DFT-r2SCAN run on Sc3Rh2Si2 [Pbcm] finished: volume = 18 Å³/atom